First-principles data

Task: estimate the DFT (r2SCAN) result for MnFe3Co8Ga4 in R-3m.
Answer: elastic constant (C11) 371 GPa, elastic constant (C12) 128 GPa, elastic constant (C13) 94.6 GPa, elastic constant (C33) 406 GPa, elastic constant (C44) 88.9 GPa and elastic constant (C14) 44.5 GPa

Task: estimate the DFT (r2SCAN) result for La2Ni4ZnP3 in P-4m2.
Answer: elastic constant (C11) 224 GPa, elastic constant (C12) 73.2 GPa, elastic constant (C13) 107 GPa, elastic constant (C33) 194 GPa, elastic constant (C44) 82.6 GPa and elastic constant (C66) 47.8 GPa

Task: estimate the DFT (r2SCAN) result for HfFe4Al in F-43m.
Answer: elastic constant (C11) 215 GPa, elastic constant (C12) 95.9 GPa and elastic constant (C44) 97.3 GPa

Q: What does r2SCAN+rVV10 give for Y6Bi5Te in C2/m?
A: The elastic constant (C46) is 19.0 GPa.

Q: What does DFT (r2SCAN) give for Hf3NiIr2ZnAl2 in Amm2?
A: The elastic constant (C11) is 176 GPa, the elastic constant (C12) is 159 GPa, the elastic constant (C13) is 157 GPa, the elastic constant (C22) is 261 GPa, the elastic constant (C23) is 114 GPa and the elastic constant (C33) is 264 GPa.

Q: What does DFT (r2SCAN) give for Rh7Ga in Fm-3m?
A: The elastic constant (C11) is 387 GPa, the elastic constant (C12) is 201 GPa and the elastic constant (C44) is 170 GPa.

Q: What does DFT (r2SCAN) give for ScZrCo2Al in Imm2?
A: The elastic constant (C11) is 191 GPa, the elastic constant (C12) is 82.6 GPa, the elastic constant (C13) is 101 GPa, the elastic constant (C22) is 260 GPa, the elastic constant (C23) is 76.1 GPa and the elastic constant (C33) is 190 GPa.

Task: estimate the DFT (r2SCAN) result for CdGaAsS in R3m.
Answer: elastic constant (C11) 112 GPa, elastic constant (C12) 41.8 GPa, elastic constant (C13) 38.7 GPa, elastic constant (C33) 132 GPa, elastic constant (C44) 25.7 GPa and elastic constant (C14) -9.5 GPa